First-principles data

* BaCa2Sn2Zn2 (space group R-3m): r²SCAN imaginary part of the interband dielectric function at 3 eV 17, imaginary part of the interband dielectric function at 5 eV 4.5
* SrAgSeBr (space group R-3m): r²SCAN+rVV10 average Bader charge of Ag 0.28 e, average Bader charge of Sr 1.54 e, average Bader charge of Se -1.03 e, average Bader charge of Br -0.79 e
* O6Sm3Tb (space group R-3): r²SCAN (remark: 4f levels left out) convex hull distance ΔE_hull 10 meV per atom, density 7.29 g/cc
* VMoO5 (vanadyl molybdate) (space group Cm): r²SCAN+U+rVV10 electron band mass 6.80 mₑ
* CdF4KTl (space group I4mm): r²SCAN principal component of the electric field gradient at the potassium site -1.54 ×10²¹ V/m², (Vxx − Vyy)/Vzz at the K site 0.00, K NQCC (absolute value) 2.24 MHz, highest nuclear quadrupole resonance frequency of potassium 1.12 MHz, principal component of the electric field gradient at the thallium site -15.7 ×10²¹ V/m², (Vxx − Vyy)/Vzz at the Tl site 0.00
* La2CoAg (space group Amm2): r²SCAN formation enthalpy -0.04 eV atom⁻¹
* Au6Ga2Y (space group C2/m): r²SCAN bare Drude plasma energy 5.51 eV, unscreened plasma energy (minimum over polarisation directions) 5.12 eV, lowest bulk plasmon energy 10.51 eV, localised surface plasmon Q factor (−ε1/ε2) for 633 nm light 0.67, solar absorptivity of the opaque material 29 %, VLT (10 nm film) 24 %
* Al8C7Zr (space group R-3m): r²SCAN electronic density of states at the Fermi level N(EF) 0.058 per eV per atom
* Ir3MnV2 (space group Cmmm): r²SCAN colour parameter L* 83, redness (a*) 0.00, CIELAB yellow-blue coordinate b* 0.00, metric chroma C*ab 0.00
* C24H28N4O14 (space group P1): r²SCAN+rVV10 formation enthalpy -0.45 eV atom⁻¹
* BiHMg2 (space group Pnma): r²SCAN shifted to the HSE06 gap RI at 589 nm (along a) 5.38, refractive index along the b axis at 589 nm 4.81, refractive index n in the crystallographic c direction at λ = 589 nm 4.67
* SrGeO2S (space group Cmcm): r²SCAN mean atoms-in-molecules (AIM) basin volume for Sr 18.1 Å³, mean atoms-in-molecules (AIM) basin volume for Ge 8.2 Å³, mean atoms-in-molecules (AIM) basin volume for O 15.3 Å³, mean atoms-in-molecules (AIM) basin volume for S 32.5 Å³
* CuHfNiZn (space group F-43m): r²SCAN real part of the dielectric constant at a wavelength of 633 nm -1.8, imaginary dielectric function ε2(633 nm) 15
* GaIn3Mg (space group P-1): r²SCAN single-crystal elastic constant C11 70.8 GPa, single-crystal elastic constant C12 38.8 GPa, single-crystal elastic constant C13 28.4 GPa, single-crystal elastic constant C22 71.8 GPa, single-crystal elastic constant C23 38.0 GPa, single-crystal elastic constant C33 53.1 GPa
* O8Tc2Yb (space group P-3m1): r²SCAN+rVV10 ρλ figure of merit along the worst transport axis 145 ×10⁻¹⁶ Ω m², transport spin polarization 76 %
* InIr (space group C2/m): r²SCAN V/N 18.2 A^3/atom
* MnO8Tc2 (space group C2/m): r²SCAN+SOC anisotropy constant K 0.094 MJ/m³, magnetocrystalline anisotropy energy 0.091 meV per magnetic atom
* K3Rb2S3 (space group I4/m): r²SCAN+rVV10 formation enthalpy -1.23 eV atom⁻¹
* Bi2Cs3LaO6 (space group P-3m1): r²SCAN+rVV10 cesium 5p occupation number per atom 5.9, Cs 5p-band center vs. VBM (occupied states) -6.95 eV, lanthanum 5d occupation number per atom 1.3, La 5d-band center vs. VBM (occupied states) -2.10 eV, lanthanum 4f occupation number per atom 0.3, La 4f-band center vs. VBM (occupied states) -1.14 eV
* CrMgO5P (space group C2/c): r²SCAN+U average Bader charge of Mg 1.77 e, average Bader charge of Cr 1.96 e, average Bader charge of P 3.87 e, average Bader charge of O -1.52 e
* MnN4Sr3 (space group P1): r²SCAN average Bader charge of Sr 1.46 e, average Bader charge of Mn 1.54 e, average Bader charge of N -1.48 e
* C8H10BrNO (space group P-1): r²SCAN+rVV10 carbon 2p occupation number per atom 2.8, C 2p-band center vs. VBM (occupied states) -4.63 eV, hydrogen 1s occupation number per atom 0.6, H 1s-band center vs. VBM (occupied states) -5.72 eV, oxygen 2p occupation number per atom 4.6, O 2p-band center vs. VBM (occupied states) -3.38 eV
* Ag2AuMn (space group I4/mmm): r²SCAN total magnetic moment per atom 0.00 μ_B/atom
* InMg2 (space group P-62m): r²SCAN ρλ figure of merit along the worst transport axis 16.8 ×10⁻¹⁶ Ω m²